Calculated properties

SiF4 on Mo(111) | rev-vdW-DF2 | longest intra-adsorbate F-Si bond length 1.58 angstrom
SiHF3 adsorbed on Si-terminated NiSi2(111) | rev-vdW-DF2 | longest intra-adsorbate F-Si bond length 1.59 angstrom | Si–H bond length in the adsorbate 1.47 angstrom